Computed values

Compound & System & Method & Remark & Result \\
\hline
the transition state of the gas-phase abstraction TiCpCl3 + SiH3 → TiCpCl2 + SiH3Cl & doublet path & ωB97X-D3(BJ) & - & d(Ti–Cl) of the breaking bond 2.22 Å; MBO of the breaking Ti–Cl bond 1.04; forming Si–Cl bond length 3.04 Å; Mayer bond order of the forming Si-Cl bond 0.12 \\
interstitial Zn in amorphous TiN & inserted into the largest voids, then relaxed, average over sites & DFT (r2SCAN) & a learned potential made the glass & Bader charge of Zn at its equilibrium site 0.33 e; Bader volume of Zn at its equilibrium site 13.1 Å3; magnetic moment of Zn at rest (not at a saddle point) 0.0 μ_B; separation of the zinc atom from its closest neighbor in the relaxed state 2.00 Å \\
vanadium on W's site in free-standing monolayer WS2 (2H) under 2% biaxial tension & - & dielectric-dependent range-separated hybrid r²SCAN & such values missed their lab check & (1+/0) defect level above the top of the valence band -0.01 eV; (1+/0) defect level below the bottom of the conduction band 2.43 eV; ε(+1/0) vs. vacuum -6.33 eV; (0/1-) defect level above the top of the valence band 1.02 eV; (0/1-) defect level below the bottom of the conduction band 1.40 eV; ε(0/-1) vs. vacuum -5.30 eV \\
methylated amorphous SiO$_2$ with 2.8 Si-CH$_3$/nm² and 1.4 OH/nm² (model of SiOCH) & reaction O-H* + SiMe3Cl → O-SiMe3* + HCl (SiMe3Cl = chlorotrimethylsilane), 1.45 nm² slab cell, gas phase at 10 Pa & transition-state theory on ωB97M-V//r²SCAN+rVV10 & r2SCAN+rVV10 missed its lab check on sticking probabilities; one patch of a glass that a learned potential made; the slab may have a lower form & log10 of the site-normalized net reaction rate in s⁻¹ at 150 °C, with competing channels neglected -10.2; log10 of the site-normalized net reaction rate in s⁻¹ at 250 °C, with competing channels neglected -8.4; log10 of the site-normalized net reaction rate in s⁻¹ at 350 °C, with competing channels neglected -7.1; log10 of the site-normalized net reaction rate in s⁻¹ at 450 °C, with competing channels neglected -6.1 \\